| compound | space group | system | method | remark | ΔM<sub>tot</sub> per vacancy [μ_B] |
|---|---|---|---|---|---|
| V<sub>4</sub>GaSnC<sub>2</sub> | #59 | neutral vacant Ga site | r2SCAN | - | 0.00 |
| Tl<sub>2</sub>Cu<sub>2</sub>Hf<sub>3</sub>Se<sub>8</sub> | #12 | neutral vacant Hf site | r2SCAN+rVV10 | - | 0.00 |
| A15 Ti<sub>3</sub>Pd | - | neutral vacant Pd site | r2SCAN | - | -8.13 |
| Zr2GaN | P63/mmc | neutral N vacancy | r2SCAN | - | 0.00 |
| Zn<sub>2</sub>NiTa<sub>2</sub>O<sub>8</sub> | #15 | neutral vacant O site | r2SCAN+U | - | 0.00 |
| BaPd<sub>3</sub>Zn<sub>2</sub> | #191 | neutral vacant Ba site | r2SCAN | - | 0.00 |
| CaFe<sub>3</sub>Ti<sub>4</sub>O<sub>12</sub> | #204 | neutral vacant Ti site | r2SCAN+U | - | 4 |
| Ba7U7O24 | P1 | neutral O vacancy | r2SCAN+U | - | 0.00 |
| Sr3Al3N5 | P-1 | neutral N vacancy | r2SCAN | - | 1 |
| MgZnTe2 | P-4m2 | neutral Mg vacancy | r2SCAN+rVV10 | - | 1.99 |
| AgIn<sub>5</sub>Se<sub>8</sub> | #111 | neutral vacant In site | r2SCAN+rVV10 | - | 0.00 |
| Ag<sub>6</sub>SnO<sub>4</sub>(SO<sub>4</sub>) | #141 | neutral vacant Ag site | r2SCAN | - | 0.00 |
| Ir<sub>3</sub>Zn<sub>5</sub> | #65 | neutral vacant Ir site | r2SCAN | - | 0.00 |
| Hf3Ni2Si3 | Cmcm | neutral Hf vacancy | r2SCAN | - | 0.00 |
| TbCrTeO<sub>6</sub> | #163 | neutral vacant Cr site | r2SCAN+U | 4f moments left out | 2 |
| Sn<sub>6</sub>SiO<sub>8</sub> | #216 | neutral vacant Si site | r2SCAN | - | 3.98 |